Computed values

With HSE06, we obtain for FeBiO (R3̄m, no. 166) a largest on-site spin moment of 3.868 μ_B.

With HSE06, we obtain for Ca₂RuSbO₆ (C2/m, no. 12) a largest on-site spin moment of 0.844 μ_B.

With vdW-DF-C09, we obtain for CuF₃ (C2/m, no. 12) (remark: doubtful: the run may have ended in a false, metastable or unconverged electronic or spin state) a largest on-site spin moment of 0.000 μ_B.

With PBEsol+SOC, we obtain for Y2Co3RuGe4 (P-4m2) a largest on-site spin moment of 0.467 μ_B and a largest magnitude of the atomic orbital moment μ_L of 0.023 μ_B.

Calculations on Cr₄ZrSe₈ (P3̄m1, no. 164) (lattice parameters set to Cr₄TiSe₈ values) with HSE06 yield a largest on-site spin moment of 3.052 μ_B.

With mBJ, we obtain for TlMnF₃ (Pm3̄m, no. 221) (ε_[001] = +2%, uniaxial) a largest on-site spin moment of 4.603 μ_B. In the lab, unstrained TlMnF3 (cubic perovskite, Pm-3m) shows an ordered moment of 4.9 μB (for Mn, 4.2 K, neutron diffraction).

Calculations on Ba2CoB2O6 (R-3m) (+1.2% biaxial strain in the (0001) plane) with HSEsol yield a largest on-site spin moment of 2.736 μ_B.

Calculations on RbCrSe₂ (R3̄m, no. 166) (all spins aligned parallel) with LDA yield a largest on-site spin moment of 2.978 μ_B.

Calculations on VPd₃ (Pm3̄m, no. 221) ((001)-plane biaxial strain: -0.5%) with r2SCAN yield a largest on-site spin moment of 1.649 μ_B.

Calculations on TlNiAlF₆ (P312, no. 149) with RS-DDH yield a largest on-site spin moment of 1.815 μ_B.

Calculations on Na₂IrF₆ (P3̄1m, no. 162) ((0001)-plane biaxial strain: +0.5%) with HSE06 yield a largest on-site spin moment of 0.633 μ_B, a strain energy of 0.123 meV/atom and a mean in-plane stress σ_∥ (positive = tensile) of 0.296 GPa.

Calculations on MnHgF2 (C2/m) (+3% biaxial strain in the (001) plane) with r2SCAN yield a largest on-site spin moment of 4.616 μ_B.

With optB88-vdW, we obtain for CuMoO₄ (Cmcm, no. 63) (ε_[100] = +1.6%, uniaxial) a largest on-site spin moment of 0.585 μ_B.

Calculations on HfCrRuAl (F4̄3m, no. 216) ((111)-plane biaxial strain: +1.6%) with rSCAN yield a largest on-site spin moment of 3.289 μ_B.

With mBJ, we obtain for MnGeO2 (Cmc21) a largest on-site spin moment of 4.348 μ_B.

With r2SCAN, we obtain for BaSrFeSbO₆ (F4̄3m, no. 216) a largest on-site spin moment of 4.116 μ_B.